Calculated properties

## VMoF6 (space group R-3)
r²SCAN+U results
hole effective mass mh* in the (001) plane: 7.4 m0
effective mass of holes in the c direction: 5.9 m0

## CaMgTe2 (space group Pmmn)
r²SCAN+rVV10 results
b-axis hole mass mh,b: 0.42 m0
effective mass of holes in the c direction: 0.65 m0
a-axis hole mass mh,a: 0.80 m0

## BaPt(AsO4)2 (space group C2/m)
r2SCAN results
b-axis hole mass mh,b: 1.4 m0
a-axis hole mass mh,a: 1.9 m0

## RbCoSbCl6 (space group P312)
r²SCAN+U+rVV10 results
hole effective mass mh* in the (001) plane: 8.4 m0

## C10H20O3S2 (space group P-1)
r²SCAN+rVV10 results
m*h (28° off [10−1]): 2.5 m0
m*h (10° off [101]): 3.5 m0
mh* (4° from b*): 48 m0

## CsRbTiO3 (space group C2/c)
r2SCAN results
m*h (13° off [10−1]): 0.88 m0
m*h (4° off [101]): 3.7 m0

## CaGeIrO5 (space group C2/c)
r2SCAN results
effective mass of holes in the c direction: 0.56 m0
b-axis hole mass mh,b: 17 m0
effective hole mass mh along the reciprocal axis a*: 27 m0

## LiMoO2(PO4) (space group Pbcn)
r2SCAN results
effective mass of holes in the c direction: 1.9 m0
b-axis hole mass mh,b: 4.5 m0
a-axis hole mass mh,a: 31 m0

## Tl5Hg2I4Br5 (space group I4/mcm)
r²SCAN+rVV10 results
hole effective mass mh* in the (001) plane: 1.6 m0
effective mass of holes in the c direction: 2.5 m0

## barium yttrium oxide (BaY2O4) (space group Cmcm)
r2SCAN results
a-axis hole mass mh,a: 2.7 m0
b-axis hole mass mh,b: 3.0 m0
effective mass of holes in the c direction: 6.6 m0

## CaCeNb2O8 (space group I-4)
r2SCAN results
hole effective mass mh* in the (001) plane: 2.7 m0
effective mass of holes in the c direction: 2.0 m0

## ordered CdTe0.8S0.2 (space group R3m)
r²SCAN+rVV10 results
hole effective mass mh* in the (001) plane: 0.51 m0
effective mass of holes in the c direction: 8.2 m0

## FrTl4Cl5 (space group Immm)
r²SCAN+rVV10 results
a-axis hole mass mh,a: 0.65 m0
b-axis hole mass mh,b: 0.67 m0
effective mass of holes in the c direction: 3.9 m0

## BiBrCl4 (space group C2/c)
r²SCAN+rVV10 results
valence-band hole effective mass at an angle of 2° to c: 3.4 m0
b-axis hole mass mh,b: 11 m0
hole eff. mass (2° from bc-plane normal): 12 m0

## Ba2SrBN3 (space group P4/mmm)
r2SCAN results
hole effective mass mh* in the (001) plane: 4.5 m0
effective mass of holes in the c direction: 0.30 m0

## CsHg2UI6 (space group R-3)
r²SCAN+U results
hole effective mass mh* in the (001) plane: 3.7 m0
effective mass of holes in the c direction: 3.2 m0

## KPbBiSe3 (space group P2_1/m)
r²SCAN+rVV10 results
hole effective mass at 6° from the normal to the ab plane: 0.72 m0
b-axis hole mass mh,b: 1.1 m0
m* of holes at 6° from the a-axis: 1.4 m0

## CsRbMoO4 (space group P2_1/m)
r2SCAN results
a-axis hole mass mh,a: 5.1 m0
b-axis hole mass mh,b: 7.1 m0

## CuAsF5 (space group C2/c)
r²SCAN+rVV10 results
hole effective mass at 8° from the normal to the ab plane: 7.1 m0
m* of holes at 8° from the a-axis: 9.9 m0
b-axis hole mass mh,b: 9.9 m0

## KTlPb2Br6 (space group R3)
r²SCAN+rVV10 results
hole effective mass mh* in the (001) plane: 0.46 m0
effective mass of holes in the c direction: 0.63 m0

## Ni2GeF8 (space group C2/m)
r²SCAN+U results
a-axis hole mass mh,a: 12 m0
b-axis hole mass mh,b: 20 m0

## C4H10N8NiS2 (space group C2/c)
r²SCAN+rVV10 results
valence-band hole effective mass at an angle of 6° to c: 11 m0
b-axis hole mass mh,b: 17 m0

## Hg2AsCl2 (space group C2/m)
r²SCAN+rVV10 results
m* of holes at 7° from the a-axis: 0.67 m0
b-axis hole mass mh,b: 1.2 m0
hole effective mass at 7° from the normal to the ab plane: 4.8 m0

## K3Li2PtF9 (space group P-3m1)
r2SCAN results
hole effective mass mh* in the (001) plane: 8.4 m0